DFT results

Crystal, Symmetry, System, Theory, Result
ZnPdScO4, C2/c, 300 K, r2SCAN, κ_lat 20 W/m-K; isotopically pure κph 20 W/m-K; lattice thermal conductivity κL for 100 nm grains 8.9 W/m-K; lattice component of thermal diffusivity 7.2 mm²/s; ρc_v 2.79 MJ/(m³ K); anharmonic phonon linewidth as a percentage of phonon frequency (weighted by heat capacity) 1.3
Dy3NiAlS7, P63, at 300 K, r2SCAN, κ_lat 1.8 W/m-K; isotopically pure κph 1.8 W/m-K; lattice thermal conductivity κL for 100 nm grains 1.3 W/m-K; lattice component of thermal diffusivity 0.96 mm²/s; ρc_v 1.85 MJ/(m³ K); anharmonic phonon linewidth as a percentage of phonon frequency (weighted by heat capacity) 2.1
Tl2TiO3, Pnma, 300 K, r2SCAN, lattice contribution to the thermal conductivity parallel to a 0.80 W/m-K; lattice thermal conductivity along the b axis 1.5 W/m-K; lattice thermal conductivity along the c axis 0.80 W/m-K
La2N2Se, C2/c, 600 K, r2SCAN, κ_lat 1.6 W/m-K; isotopically pure κph 1.6 W/m-K; lattice thermal conductivity κL for 100 nm grains 1.4 W/m-K; lattice component of thermal diffusivity 0.83 mm²/s; ρc_v 1.95 MJ/(m³ K); anharmonic phonon linewidth as a percentage of phonon frequency (weighted by heat capacity) 4.9
Sr2Ga2O5, Pbca, 300 K, r2SCAN, κ_lat 2.5 W/m-K; isotopically pure κph 2.5 W/m-K; lattice thermal conductivity κL for 100 nm grains 1.7 W/m-K; lattice component of thermal diffusivity 1.1 mm²/s; ρc_v 2.31 MJ/(m³ K); anharmonic phonon linewidth as a percentage of phonon frequency (weighted by heat capacity) 3.1
KNa2Sb, Fm-3m, 300 K, r2SCAN+rVV10, κ_lat 1.5 W/m-K; isotopically pure κph 1.5 W/m-K; lattice thermal conductivity κL for 100 nm grains 1.3 W/m-K; lattice component of thermal diffusivity 1.0 mm²/s; ρc_v 1.43 MJ/(m³ K); anharmonic phonon linewidth as a percentage of phonon frequency (weighted by heat capacity) 4.6
MgTiRhAl, F-43m, 600 K, r2SCAN, κ_lat 5.7 W/m-K; isotopically pure κph 5.7 W/m-K; lattice thermal conductivity κL for 100 nm grains 4.5 W/m-K; lattice component of thermal diffusivity 2.1 mm²/s; ρc_v 2.66 MJ/(m³ K); anharmonic phonon linewidth as a percentage of phonon frequency (weighted by heat capacity) 2.1
In2SnSe, I-42d, 600 K, r2SCAN+rVV10, lattice contribution to the thermal conductivity parallel to a 1.8 W/m-K; lattice thermal conductivity along the b axis 1.8 W/m-K; lattice thermal conductivity along the c axis 1.6 W/m-K